Simulation summary

| Compound | Symmetry | System | Functional | Remark | Interatomic distance of the most elongated Ga-O neighbor pair at 14% applied biaxial strain [Å] | Interatomic distance of the most elongated Ga-O neighbor pair at 16% applied biaxial strain [Å] |
|---|---|---|---|---|---|---|
| gallium sesquioxide | No. 12 | β-gallia-type structure, axes b < c < a, β = 104°, in biaxial tension in (010), equal strains in the plane, free along its normal | r2SCAN | past the first instability in r2SCAN | 3.105 | 3.267 |